{"compound": "In2Ga2SiO8", "space_group": "C2/m, no. 12", "method": "MACE-MPA-0 (machine-learned potential)", "V/N [A^3/atom]": 12.5}
{"compound": "BaFe2HfO6", "space_group": "P4/mmm", "method": "LDA", "magnetization M [Bohr magnetons per atom]": 0.41}
{"compound": "strontium zirconium lead oxide (Sr2ZrPbO6)", "space_group": "P4/mmm, no. 123", "method": "SevenNet-l3i5 (machine-learned potential)", "remark": "without LO-TO splitting", "highest optical phonon frequency at Γ [cm⁻¹]": 739}
{"compound": "Ga2AlP2Sb", "space_group": "P3m1", "method": "LDA", "lowest zone-center optical phonon frequency (negative if imaginary) [cm⁻¹]": 54.15}
{"compound": "potassium lanthanum tin oxide (KLaSn2O6)", "space_group": "P4/mmm, no. 123", "system": "under biaxial strain of +1% in the (001) plane", "method": "PBE", "remark": "doubtful", "hole effective mass (harmonic mean over directions) [m0]": 1.964}
{"compound": "hydrogen chloride", "space_group": "I4mm, no. 107", "system": "P = 1 GPa", "experimental value": "HCl (β, Fm-3m) at ambient pressure: density 1.47 g/cm³ (107 K)", "method": "r²SCAN+D3(BJ)", "c [Å]": 5.030, "calculated density [g/cm3]": 1.758, "mean nearest-neighbour distance [Å]": 1.283, "min. Cl–1NN distance [Å]": 1.283, "maximum first-shell bond length around chlorine [Å]": 1.283}
{"compound": "zirconium tantalum titanium silicide (ZrTaTi2Si4)", "space_group": "Pmmm, no. 47", "system": "under biaxial strain of -1.2% in the (100) plane", "method": "PET-OMAD-S (machine-learned potential)", "strain energy [meV atom⁻¹]": 2.242, "average in-plane stress (σ_xx + σ_yy)/2 (tensile > 0) [GPa]": -1.969}
{"compound": "strontium gold carbide (Sr2AuC)", "space_group": "Cmcm, no. 63", "method": "PET-MAD-S 1.6 (machine-learned potential)", "remark": "doubtful: it relaxed to a cell whose proportions differ from the given one's by over 8%; without LO-TO splitting", "highest optical phonon frequency at Γ [cm⁻¹]": 347}
{"compound": "ZrNbCN", "space_group": "P4mm", "system": "+3% uniaxial strain along [001]", "method": "PBE", "D(E) averaged from about 0.4 eV below to about 0.4 eV above E_F [states/eV per atom]": 0.390, "stress along the uniaxial loading direction (positive for tension) [GPa]": 12.55}
{"compound": "LiAg7", "space_group": "Fm-3m", "system": "+3% shear strain between [001] and [110]", "method": "MACE-MPA-0 (machine-learned potential)", "strain energy [meV atom⁻¹]": 1.999, "τ [GPa]": 1.204}
{"compound": "Zn3SSeTe", "space_group": "Cm, no. 8", "system": "-0.8% uniaxial strain parallel to [010]", "method": "MACE-MPA-0 (machine-learned potential)", "V/N [A^3/atom]": 24.2}
{"compound": "GeBiSbTe4", "system": "two-dimensional (2D) nanosheet", "method": "HSE06", "remark": "doubtful", "ionisation energy [eV]": 5.24}